{"formula": "MgW5Se8", "sg": "F-43m, cubic", "xc": "PET-OMat-S (machine-learned potential)", "bulk modulus [GPa]": 109}
{"formula": "CaSnTe2", "sg": "P4/mmm, tetragonal", "xc": "vdW-DF-cx", "remark": "doubtful: the differences between the cells may be largely numerical noise or rounding", "bulk modulus [GPa]": 39}
{"formula": "AlAsSiS", "sg": "P3m1", "xc": "rev-vdW-DF2", "bulk modulus [GPa]": 34}
{"formula": "C4H20B4Cl2N2O6", "sg": "P-1, triclinic", "case": "at p = 3 GPa", "xc": "MACE-MPA-0+D3(BJ) (machine-learned potential)", "bulk modulus [GPa]": 31}
{"formula": "CdSr2O3", "sg": "C2/m, monoclinic", "xc": "MACE-MPA-0 (machine-learned potential)", "bulk modulus [GPa]": 93}
{"formula": "IrNi5CuAg", "sg": "Immm, orthorhombic", "xc": "MACE-MPA-0 (machine-learned potential)", "bulk modulus [GPa]": 191}
{"formula": "Hg3Zn3S2Se4", "sg": "P3m1", "xc": "DFT-PBEsol", "bulk modulus [GPa]": 60}
{"formula": "La2Mo2C3", "sg": "C2/m, monoclinic", "xc": "SevenNet-l3i5 (machine-learned potential)", "bulk modulus [GPa]": 108}